formula & space group & system & theory & remark & result \\
\hline
the gas-phase dissociation 4-NCC6H4NH2⁺ → C7H5N2⁺ (SMILES N#Cc1ccc([NH])cc1) + H & - & parent molecule: 4-aminobenzonitrile & ωB97M-V//ωB97X-D3(BJ) & not checked against measurements & dissociation energy at 0 K 4.40 eV \\
a-InGaZnO₄ (low density, 5.53 g/cc) & - & O atom (neighbours Ga at 1.87 Å (which has 3 O), Ga at 1.89 Å (4 O), In at 2.06 Å (6 O); 2.97 Å from the defect) at an O vacancy (charge +1; the missing O was bonded to 3 In and 1 Ga; nearest metals Ga at 1.8 Å, In at 2.3 Å, In at 2.5 Å, In at 2.7 Å and Ga at 3.3 Å) & r2SCAN & not checked against measurements; a learned potential made the glass; this form is never the stable one in HSE06 & isotropic ¹⁷O hyperfine coupling -31.7 MHz; principal ¹⁷O hyperfine value (smallest in size) -21.4 MHz; principal ¹⁷O hyperfine value (middle in size) -21.9 MHz; principal ¹⁷O hyperfine value (largest in size) -51.7 MHz \\
gas-phase dissociation c-C4H7F → C4H6F (SMILES F[C]1CCC1) + H & - & parent molecule: fluorocyclobutane & r²SCAN-D4//ωB97X-D3(BJ) & not checked against measurements & bond dissociation energy at 0 K 3.96 eV \\
the gas-phase dissociative electron attachment e⁻ + SO2Cl2 → SOCl2⁻ + O & - & - & ωB97M-V//ωB97X-D3(BJ) & not checked against measurements & thermochemical threshold energy at 0 K 1.53 eV \\
α-aluminum oxide & R-3c & Hf substitutional on Al, uncharged, spin magnetic moment 1 μ_B & PBEsol & the force constants are rough; sensitive to a small gap between the defect's levels & stretching force constant between Hf and O (the 3 nearest O) 11.5 eV/Å²; stretching force constant between Hf and O (the 4th to 6th nearest O) 6.7 eV/Å² \\
extra Ga atom in ordinary-density amorphous SiO₂ built by bond switching & - & charge q = +2, E_F − E_VBM = E_g/2, mean of the per-cell minimum-energy sites & HSE06 on r²SCAN geometries & not checked against measurements; the glass is a bond-switching model & solution energy (against a free Ga atom) 0.92 eV \\
the gas-phase ion-pair formation e⁻ + PH2(iPr) → PH2⁻ + iPr⁺ + e⁻ & - & - & CCSD(T)//ωB97X-D3(BJ) & not checked against measurements & thermochemical threshold energy at 0 K 9.04 eV \\
HfO₂:Si (Pca2₁, Si on 6.25% of cation sites) & - & epitaxially strained to the (001) plane of the polar phase at +1% biaxial strain, in its own lowest-energy orientation, single Hf₃₀Si₂O₆₄ SQS & r²SCAN+rVV10 & not checked against measurements; the polar phase is strongly distorted & energy relative to the polar Pca21 film -4.0 meV per formula unit \\
AsH3 adsorbed on fluorinated β-Ga2O3(010), with 2.9 terminal F and 8.7 bridging F per nm² & - & coverage 0.73 per nm², intact & r²SCAN+rVV10 & the surface is metastable, as it has a lower form; a bond of the surface opens & net Bader charge on the adsorbate 0.38 e; vacuum level shift on adsorption -0.85 eV \\
methylated amorphous SiO₂ with 2.8 Si-CH₃/nm² and 1.4 OH/nm² (model of SiOCH) & - & RuO4 adsorbed on a full inhibitor layer of bis(dimethylamino)dimethylsilane (bound by SiMe2(NMe2)2 + H* → SiC4H12N* + C2H7N; 0.7 per nm²), 1.45 nm² periodic slab, gas held at 10 Pa & transition-state theory on r²SCAN+rVV10 & not checked against measurements; one patch of a glass that a learned potential made; the slab may have a lower form; with estimated vibrations & log10 of the equilibrium fractional coverage by the intact molecule, ignoring reactions (250 °C) -6.8 \\
interstitial H at the asymmetric 70° grain boundary (10 -6 -4 1)/(8 -6 -2 -9) in hcp Ru & - & site ranked 36 of 112 from the most stable by a learned potential, 0.99 solute atoms per nm² & RPBE & not checked against measurements & segregation energy from its most stable site in bulk Ru (negative if bound) -0.01 eV \\
O-deficient, Sr-doped monoclinic Hf₀.₅Zr₀.₅O₂ (P21/c), 3.12% of cation sites holding Sr and 1.56% of O sites empty for charge neutrality & - & epitaxially strained to the (001) plane of the polar phase at -1% biaxial strain, in its own lowest-energy orientation, single Zr₁₆Hf₁₅SrO₆₃ SQS & LDA & not checked against measurements & shortest edge of the pseudocubic cell 4.953 Å; middle edge of the pseudocubic cell 5.155 Å; longest edge of the pseudocubic cell 5.276 Å \\
a Si dangling bond (backed by two Si and one Ge) near the interface of HfO2/SiO2 on Si0.75Ge0.25(001) strained to Si & - & 0.4 Å into the Si0.75Ge0.25 from interface 1, the upper (001) face of Si0.75Ge0.25 against SiO2, total charge 0, reaction: among the atoms of Si• + HF, a step that breaks Ge-Si, Hf-F and O-H and forms Si-F and Si-H & r2SCAN & one path at one site in one model; a more direct path may be much lower; only H's modes are counted; not checked against measurements & zero-point correction to the forward barrier (with hydrogen) -0.191 eV; zero-point correction to the forward barrier (with deuterium) -0.135 eV; zero-point correction to the reverse barrier (with hydrogen) -0.093 eV; zero-point correction to the reverse barrier (with deuterium) -0.066 eV; zero-point correction to the reaction energy (with hydrogen) -0.097 eV; zero-point correction to the reaction energy (with deuterium) -0.069 eV \\
Ge-doped t-Hf₀.₅Zr₀.₅O₂ (P42/nmc, 9.38% Ge on cation sites) & - & no applied stress, one SQS realization with cell contents Zr₁₅Hf₁₄Ge₃O₆₄ & r2SCAN & not checked against measurements; the tetragonal cell is distorted, and is tetragonal only on average & mean optical permittivity 4.80 \\
gaseous ZnH(NMe2)⁻ & - & doublet, anion of: (dimethylamido)hydridozinc & ωB97X-D3(BJ) & the ion is at best metastable & zero-point energy 2.309 eV \\
gaseous ReO(NH2) & - & name: amidooxorhenium & binary-encounter-Bethe (BEB) theory on Hartree-Fock orbitals with an ωB97M-V threshold & not checked against measurements; Hartree-Fock's electronic state may differ from DFT's & peak total electron-impact ionization cross section 8.91 Å²; electron energy at the peak of the ionization cross section 79 eV \\
tantalum mononitride & Fm-3m & (111)[11-2] shear loading, all other σ_ij = 0 & r2SCAN & in r2SCAN the structure is unstable, or nearly so, even before it's strained & distance between the Ta-N neighbours that the load stretches most (at 10.5% shear strain) 2.231 Å \\
O-deficient, Gd-doped monoclinic Hf₀.₅Zr₀.₅O₂ (P21/c), 6.25% of cation sites holding Gd and 1.56% of O sites empty for charge neutrality & - & epitaxially strained to the (001) plane of the polar phase at +3% biaxial strain, in its own lowest-energy orientation, single Hf₁₅Zr₁₅Gd₂O₆₃ SQS & r2SCAN & not checked against measurements & shortest edge of the pseudocubic cell 5.142 Å; middle edge of the pseudocubic cell 5.222 Å; longest edge of the pseudocubic cell 5.443 Å \\
gaseous CH2(SiCl3)2⁻ & - & doublet, anion of: bis(trichlorosilyl)methane & ωB97X-D3(BJ) & - & zero-point energy 1.031 eV \\
amorphous indium gallium zinc oxide with an atomic ratio of In:Ga:Zn = 1:1:4 & - & O atom (neighbours Ga at 1.82 Å (which has 4 O), Zn at 1.94 Å (4 O), Zn at 2.02 Å (4 O); 2.57 Å from the defect) at interstitial H (charge -1; as H on metal; nearest metals Zn at 1.6 Å, Zn at 1.8 Å, In at 2.9 Å, Zn at 3.0 Å and In at 3.3 Å) & HSE06 ΔSCF on r²SCAN geometries & not checked against measurements; a learned potential made the glass; usually not the lowest form at this charge; without the cell's charged background, about 0.2 eV higher per unit of positive charge & core-level O 1s binding-energy shift (relative to its element's mean in the defect-free film) -0.50 eV \\
fourth transition state in the aqueous cleavage of the Si-N bond of Si(NHSiH3)2(OH)-NHSiH3 (a cluster model of silicon nitride) by water (helped by ethylenediamine) & - & 3 further explicit waters, etchant at 1 mol/L, associative path; at this point: Si-N breaks & B3LYP-D4/C-PCM & - & Si-N distance (bond to the leaving group) 2.431 Å; magnitude of the imaginary frequency 102 cm-1 \\
anatase TiO2 with 3 Sc for Ti and 1 interstitial Sc in 12 formula units & - & lowest arrangement found, stress-free, space group P1, the ideal anatase cell's axes a ≤ b & r²SCAN+rVV10 & not checked against measurements & lattice constant a 3.860 Å; lattice constant b 3.954 Å; lattice constant c 9.563 Å; volume per formula unit 36.49 Å³; largest deviation of a cell angle from 90° 0.3 degrees \\
CH adsorbed on Ir(111) precovered with 16.5 Si per nm² & - & 1.03 nm² cell & rev-vdW-DF2 & the surface itself rearranges; the layer rearranges into a lower form than its reference; the layer has a lower arrangement that the search missed; the layer is metastable & shortest bond from adsorbate C to surface Si 1.89 Å; C-H bond length within the adsorbate 1.10 Å \\
decomposition of adsorbed CCO to adsorbed CO and adsorbed atomic carbon on the Ni(111) surface & - & - & rev-vdW-DF2 & this method missed its lab check & activation barrier from the adsorbed reactant 0.92 eV \\
silicon & - & interstitial vanadium, q = 0, S = 5/2, approximately T_d symmetry & DD-PBE0 on HSE06 geometries & the ground state is unsure & net spin on all the Si atoms 2.36 electrons; net spin on all the V atoms 2.64 electrons \\
C at a Σ = 5 (001) twist boundary in bcc Mo & - & A = 0.99 nm² per solute & RPBE & only its sign in r2SCAN was checked against measurements & Rice-Wang change in the work of separation per solute atom (negative if embrittling) (solute at its most stable site on either fracture surface) 0.06 eV \\
single Ru atom adsorbed on W(110) & - & no reaction with the surface & RPBE & the same calculation in r2SCAN+rVV10 missed its lab check & binding energy against the free atom (positive if bound) 6.13 eV \\
reaction Rh(acac)3* → Rh(CH3C(O)CHC(CH2)O)(acac)2* + H* on Rh(111) precovered with 3.8 NH per nm² & - & 1.57 nm² cell, acac: acetylacetonate & harmonic transition-state theory on RPBE//rev-vdW-DF2 & any barrier to entering the layer is left out; may be too fast, as any rise to the separated fragments isn't counted & log10 of the reaction probability per collision from the gas (300 °C, if the layer doesn't block it) -35.1 \\
In₃AlAs₄ & P-43m & La substitutional on In, ordered phase of the alloy, optimal growth conditions for incorporation, chemical potentials of -3.56 eV (La) and -0.63 eV (In) relative to their elemental references & r²SCAN+rVV10 with HSE06 band edges & not checked against measurements & formation energy with Fermi level at valence band top (charge 0) 2.12 eV; formation energy with Fermi level in mid gap 2.12 eV \\
protolytic elimination of HF from MoF₅ + HI to form MoF₄I in the gas phase & - & - & transition-state theory with Eckart tunneling on PW6B95-D3(BJ)//ωB97X-D3(BJ) & the same calculation in ωB97M-V missed its lab check on rates & log10 of the rate constant in cm³ molecule⁻¹ s⁻¹ (100 °C, high-pressure limit) -15.8; log10 of the rate constant in cm³ molecule⁻¹ s⁻¹ (200 °C, high-pressure limit) -15.3; log10 of the rate constant in cm³ molecule⁻¹ s⁻¹ (300 °C, high-pressure limit) -14.9; log10 of the rate constant in cm³ molecule⁻¹ s⁻¹ (400 °C, high-pressure limit) -14.7 \\
4H-silicon carbide & - & O substitutional on C complexed with an As substitutional on Si, 4H polytype, charge +2, spin 1/2, on the hexagonal site of C and the quasi-cubic site of Si, about Cs symmetry, nucleus: As with 3 C at 1.90 Å, part of the defect and with the most spin & HSE06 & the isotropic part lacks core polarization; in a test radical the isotropic part was over 25% off the all-electron value & principal ⁷⁵As hyperfine value (smallest in size) 820 MHz; principal ⁷⁵As hyperfine value (middle in size) 821 MHz; principal ⁷⁵As hyperfine value (largest in size) 1429 MHz \\
amorphous indium gallium zinc oxide with an atomic ratio of In:Ga:Zn = 4:2:3 & - & O atom (bonded to 4 In; 2.49 Å from the defect) at an O vacancy holding one H (charge -1; as H on metal; the missing O was bonded to 3 In; nearest metals In at 1.4 Å, In at 2.1 Å, In at 2.3 Å, Zn at 2.9 Å and Zn at 3.3 Å) & LAK on r²SCAN geometries & such values missed their lab check; a learned potential made the glass; it may ionize in a larger cell; metals trap two of the electrons, and in HSE06 such forms are almost never as stable as charge +1 & quadrupole coupling C_Q of ¹⁷O 2.30 MHz \\